Simulation summary

When Cu1 Te1 Tl1 (P2_1/m, No. 11) is calculated with DFT-r2SCAN, the electronic permittivity by r2SCAN is 16.58.
When the (010) Cu1 S1 Y2 surface (Cmcm, No. 63) is calculated with DFT-r2SCAN (remark: on the Y side of (010), next to Cu and Y), the energy of H2's fragments side by side in r2SCAN is -1.31 eV.
We ran r2SCAN+rVV10 on Ge1 Pd1 S1 (Pca2_1, No. 29) and found that its bulk modulus is 125 GPa.
We ran r2SCAN+U on beta-Mn2V2O7 (C2/m) and found that its capacity on filling it with Li is 159 mAh/g.
When MgZnSnO4 (Imma) is calculated with an optimally tuned hybrid (PBE-based, with a spin-orbit correction), the theoretical excess of the least direct gap over the band gap, by the optimally tuned hybrid is 0.00 eV.
When Co1 Cr8 F48 Mg3 (P-1, No. 2) is calculated with r2SCAN+rVV10, the density is 3.45 g/cm³, the energy above competing phases is 10 meV/atom, the cohesive energy is 4.04 eV/atom and the states at Fermi level is 0.27 per eV per atom.
We ran DFT-r2SCAN on Ti2CrRh (P4/mmm) and found that its bulk modulus is 167 GPa.
We ran DFT-HSE06 on Al4 C4 Hf1 (P-3m1, No. 164) and found that its theoretical band gap is 0.00 eV.
When La2Pt3Si (R-3m) (face: (0 0 1), rich: Pt) is calculated with DFT-r2SCAN, the surface energy of the lowest termination of (001) at the Pt-rich limit is 0.86 J/m².
When the (001) Sn3 Te1 surface (P4/mmm, No. 123) is calculated with r2SCAN+rVV10, the work function is 4.35 eV.
We ran DFT-r2SCAN on the point defect H_i in Ba2 Fe6 O11 (Pnnm, No. 58) and found that its binding energy of one added H atom is 0.13 eV, its volume that one added H atom takes up is 3.5 Å³ and its change of the cell's net moment with one H atom added is 1 μB.
When the (21-30) surface of Li2CaAu3 (P63/mmc) is calculated with DFT-r2SCAN, the work function is 3.26 eV.
We ran an estimate of Ce³⁺'s light (r2SCAN+U ΔSCF and a learned potential's force constants, scaled to measurement) on KNa2GdBr6 (R3) and found that its estimated energy of Ce³⁺'s 5d-4f emission is 3.44 eV.
When Ba2 Ga1 Ge1 N1 (P2_1/m, No. 11) is calculated with DFT-r2SCAN, the theoretical least direct gap is 0.52 eV.
When Cl6 Gd1 Na2 Tl1 (P2_1, No. 4) is calculated with DFT-r2SCAN (remark: the magnetic order is undecided), the largest atomic moment is 6.95 μB, the magnetisation is 0.30 T and the lead of parallel spins over the best other order is 0.0 meV per magnetic atom.
We ran DFT-r2SCAN on Cu1 Se2 Y1 (P2_1/c, No. 14) and found that its net magnetic moment is 0.00 μB per atom.